AgAuHf (I4mm, #107), neutral hydrogen in an interstitial position (H$_\text{i}$), 27-atom simulation cell | HSE06 | mean density of states in a window of roughly ±0.4 eV centred on E$_{F}$: 0.305 states/eV per atom
CaNb$_{3}$O$_{8}$ (P1, #1), zirconium replacing niobium (Zr$_\text{Nb}$) (site 3 of 3), on 1 of 9 sublattice sites | PBEsol (remark: doubtful: it relaxed to a cell whose proportions differ from the given one's by over 8%) | mean density of states in a window of roughly ±0.4 eV centred on E$_{F}$: 0.219 states/eV per atom
C$_{2}$SnTi$_{6}$Tl (Fm$\bar{3}$m, #225) | rSCAN | mean density of states in a window of roughly ±0.4 eV centred on E$_{F}$: 0.860 states/eV per atom
Sr3PdSn3Bi2 (P31m) | HSE06 | mean density of states in a window of roughly ±0.4 eV centred on E$_{F}$: 0.405 states/eV per atom
BiZr (P2$_{1}$3, #198), neutral bismuth-site vacancy (V$_\text{Bi}$), 32-atom simulation cell | r2SCAN | mean density of states in a window of roughly ±0.4 eV centred on E$_{F}$: 0.577 states/eV per atom
BHf$_{2}$N$_{4}$Zr$_{3}$ (C2/m, #12) | PBEsol | mean density of states in a window of roughly ±0.4 eV centred on E$_{F}$: 0.266 states/eV per atom | energy relative to the composition-weighted average of Hf$_{5}$BN$_{4}$ and Zr$_{5}$BN$_{4}$ in their I4/m forms: -0.213 meV atom⁻¹
Ta5NbN3 (R3), Sb substituting for Ta (site 3 of 3), 1 in 20 | r2SCAN | mean density of states in a window of roughly ±0.4 eV centred on E$_{F}$: 0.441 states/eV per atom
AuPt$_{4}$Sn (P2$_{1}$/m, #11), aluminum replacing platinum (Al$_\text{Pt}$) (next to 1 Au, 10 Pt and 1 Sn), on 1 of 16 sublattice sites | HSE06 | mean density of states in a window of roughly ±0.4 eV centred on E$_{F}$: 0.314 states/eV per atom
Au$_{2}$CuSnTe$_{4}$ (I$\bar{4}$2m, #121), neutral gold-on-tin antisite defect (Au$_\text{Sn}$), 32-atom simulation cell | PBEsol | mean density of states in a window of roughly ±0.4 eV centred on E$_{F}$: 0.476 states/eV per atom
Zr4NiP (P4/mcc) | r²SCAN-L | mean density of states in a window of roughly ±0.4 eV centred on E$_{F}$: 0.922 states/eV per atom
Ti8C3N4 (C2/m), Si substituting for C (site 2 of 2), 1 in 6 | MS0 | mean density of states in a window of roughly ±0.4 eV centred on E$_{F}$: 0.346 states/eV per atom
Al$_{3}$Sr$_{2}$Zn (Cm, #8) | r2SCAN | mean density of states in a window of roughly ±0.4 eV centred on E$_{F}$: 0.412 states/eV per atom
As$_{4}$AuPt$_{3}$Sr$_{2}$ (P$\bar{4}$m2, #115), neutral strontium-on-gold antisite defect (Sr$_\text{Au}$), 40-atom simulation cell | r²SCAN+SOC | mean density of states in a window of roughly ±0.4 eV centred on E$_{F}$: 0.344 states/eV per atom
Co$_{5}$Fe$_{2}$Ni$_{3}$ (P3m1, #156) | rMS-RPBEl | mean density of states in a window of roughly ±0.4 eV centred on E$_{F}$: 0.951 states/eV per atom | electron spin polarization in an energy window around E$_{F}$: -59.48 % | maximum spin magnetic moment on a single atom: 2.506 μB
Ti2Sn (P63/mmc), Cu substituting for Sn, 1 in 12 | SG4 | mean density of states in a window of roughly ±0.4 eV centred on E$_{F}$: 1.037 states/eV per atom
Ni$_{5}$Pd$_{2}$Pt (Pmm2, #25), neutral nickel-site vacancy (V$_\text{Ni}$) (site 5 of 5), 32-atom simulation cell | r²SCAN+rVV10 (remark: doubtful: the cells may be in different spin or electronic states, so their differences needn't come from the stated change) | mean density of states in a window of roughly ±0.4 eV centred on E$_{F}$: 1.054 states/eV per atom | electron spin polarization in an energy window around E$_{F}$: -69.22 % | M$_{tot}$ per cell: 20.33 μB